Computed values

- Al3CuAg3 [I4mm, No. 107], Co incorporated on the Ag sublattice (next to 4 Ag, 5 Al and 4 Cu), on 1 of 15 sublattice sites: DFT (PBEsol) near-Fermi-level density of states (DOS, window half-width ≈ 0.4 eV) 0.269 states/eV per atom
- PtPdTe3Se, neutral Te vacancy (site 1 of 3) in a sheet, 24-atom cell: HSE06 hybrid DFT near-Fermi-level density of states (DOS, window half-width ≈ 0.4 eV) 0.321 states/eV per atom
- Au6Mg [P4/mmm, No. 123], neutral vacancy on the Au sublattice (8-fold site), supercell size: 28 atoms: r2SCAN meta-GGA near-Fermi-level density of states (DOS, window half-width ≈ 0.4 eV) 0.259 states/eV per atom
- ordered Sn0.6Ge0.4 [Cm, No. 8]: r2SCAN+SOC near-Fermi-level density of states (DOS, window half-width ≈ 0.4 eV) 0.076 states/eV per atom
- Ta2AlC MAX phase [P63/mmc], Be substituting for Al, 12.5% Be: HISS near-Fermi-level density of states (DOS, window half-width ≈ 0.4 eV) 0.237 states/eV per atom
- KNi2Te2 [Fmmm]: DFT (PBEsol) near-Fermi-level density of states (DOS, window half-width ≈ 0.4 eV) 0.973 states/eV per atom
- Ru2NiCu [P2/m], neutral Ni-on-Cu antisite, 32-atom cell: r2SCAN meta-GGA near-Fermi-level density of states (DOS, window half-width ≈ 0.4 eV) 1.218 states/eV per atom
- D022 InPd3: MVS near-Fermi-level density of states (DOS, window half-width ≈ 0.4 eV) 0.441 states/eV per atom
- Hf3PTe3 [P21/m], neutral Te vacancy (3-fold site), 28-atom cell: HSE06 hybrid DFT near-Fermi-level density of states (DOS, window half-width ≈ 0.4 eV) 0.328 states/eV per atom
- MoV9 [C2/m, No. 12]: vdW-DF-cx near-Fermi-level density of states (DOS, window half-width ≈ 0.4 eV) 1.480 states/eV per atom
- AgAu8Pd2 [C2/m, No. 12]: DFT (PBEsol) near-Fermi-level density of states (DOS, window half-width ≈ 0.4 eV) 0.315 states/eV per atom
- Pd5CoAs [P4/mmm, No. 123], neutral vacancy on the Pd sublattice (11-fold site), supercell size: 28 atoms: r2SCAN meta-GGA near-Fermi-level density of states (DOS, window half-width ≈ 0.4 eV) 0.426 states/eV per atom, net spin magnetic moment per cell 0.041 μB, maximum local spin moment 2.485 μB
- beta-molybdenum digermanide, Ni incorporated on the Ge sublattice, on 1 of 18 sublattice sites: DFT (PBEsol) near-Fermi-level density of states (DOS, window half-width ≈ 0.4 eV) 0.420 states/eV per atom
- Rh14FeMo [P4/mmm, No. 123], neutral vacancy on the Rh sublattice (site 1 of 5), supercell size: 32 atoms: optPBE-vdW near-Fermi-level density of states (DOS, window half-width ≈ 0.4 eV) 1.251 states/eV per atom, spin polarisation of the electronic states near the Fermi level 4.49 %, net spin magnetic moment per cell 7.143 μB, maximum local spin moment 2.942 μB
- PtRh2Mg [P4/mmm, No. 123], Cd incorporated on the Mg sublattice, on 1 of 8 sublattice sites: r2SCAN meta-GGA near-Fermi-level density of states (DOS, window half-width ≈ 0.4 eV) 0.799 states/eV per atom
- La8AsTe4S3 [R-3m, No. 166], neutral Te antisite on the S site, supercell size: 32 atoms: rev-vdW-DF2 near-Fermi-level density of states (DOS, window half-width ≈ 0.4 eV) 0.435 states/eV per atom
- Zr2Hf2S7Te [Pm, No. 6], Ta incorporated on the Zr sublattice (next to 4 S and 2 Te), on 1 of 4 sublattice sites: rVV10 near-Fermi-level density of states (DOS, window half-width ≈ 0.4 eV) 0.283 states/eV per atom
- Ga3AgPt4Ca2 [P-4m2, No. 115]: DFT (PBEsol) near-Fermi-level density of states (DOS, window half-width ≈ 0.4 eV) 0.363 states/eV per atom
- W3Ta2S9Se [R3m, No. 160], neutral vacancy on the W sublattice (site 2 of 3), supercell size: 45 atoms: HSE06 hybrid DFT near-Fermi-level density of states (DOS, window half-width ≈ 0.4 eV) 0.235 states/eV per atom
- IrCr2 [Fd-3m, No. 227]: DFT (PBEsol) near-Fermi-level density of states (DOS, window half-width ≈ 0.4 eV) 0.812 states/eV per atom
- BiInHg2Sr [C2/m, No. 12]: LDA (VWN) near-Fermi-level density of states (DOS, window half-width ≈ 0.4 eV) 0.317 states/eV per atom
- In3Pd4Mg [I4/mmm, No. 139], neutral Pd antisite on the Mg site, supercell size: 32 atoms: MS-B86bl near-Fermi-level density of states (DOS, window half-width ≈ 0.4 eV) 0.364 states/eV per atom
- Zr2TiNi9 [P4/mmm], neutral Zr-on-Ni antisite (site 3 of 4), 48-atom cell: TM (remark: doubtful: the average over energy may be far from the value at the Fermi level itself, and can even change the other way) near-Fermi-level density of states (DOS, window half-width ≈ 0.4 eV) 0.344 states/eV per atom
- Rh2CaBaGe2 [P4mm, No. 99]: EV93 near-Fermi-level density of states (DOS, window half-width ≈ 0.4 eV) 0.511 states/eV per atom
- Ge2SbS3 [P-1], neutral S vacancy (next to 1 Ge and 2 Sb), 36-atom cell: DFT-LDA near-Fermi-level density of states (DOS, window half-width ≈ 0.4 eV) 0.220 states/eV per atom
- ZnCuLaMg [F-43m, No. 216], Ca incorporated on the Mg sublattice, on 1 of 8 sublattice sites: r2SCAN+SOC near-Fermi-level density of states (DOS, window half-width ≈ 0.4 eV) 0.531 states/eV per atom
- Zr2V3Ir [R-3m]: DFT-LDA (remark: doubtful: the average over energy may be far from the value at the Fermi level itself, and can even change the other way) near-Fermi-level density of states (DOS, window half-width ≈ 0.4 eV) 0.915 states/eV per atom
- L12 Co3Ta [Pm-3m, No. 221], Na incorporated on the Ta sublattice, on 1 of 8 sublattice sites: r2SCAN+rVV10 near-Fermi-level density of states (DOS, window half-width ≈ 0.4 eV) 0.997 states/eV per atom
- CaCu2O3 [Pmmn]: r2SCAN+SOC near-Fermi-level density of states (DOS, window half-width ≈ 0.4 eV) 0.275 states/eV per atom
- GaMn6Ge [P-6m2, No. 187], Cr incorporated on the Mn sublattice (site 2 of 2), on 1 of 18 sublattice sites: DFT (PBEsol) (remark: doubtful) near-Fermi-level density of states (DOS, window half-width ≈ 0.4 eV) 1.130 states/eV per atom, spin polarisation of the electronic states near the Fermi level 25.02 %, net spin magnetic moment per cell 26.34 μB, maximum local spin moment 1.680 μB
- inverse Heusler CoMn2Si: DFT-LDA near-Fermi-level density of states (DOS, window half-width ≈ 0.4 eV) 0.802 states/eV per atom, spin polarisation of the electronic states near the Fermi level 51.04 %, maximum local spin moment 2.227 μB, MAE (positive for easy axis) 0.000 meV atom⁻¹, magneto-crystalline anisotropy energy (MAE) per volume (positive values favour an easy axis) 0.000 MJ/m³, local orbital moment on the most magnetic species 0.016 μB
- SrMg4Ge3 [P4/mmm]: HSE06 hybrid DFT near-Fermi-level density of states (DOS, window half-width ≈ 0.4 eV) 0.116 states/eV per atom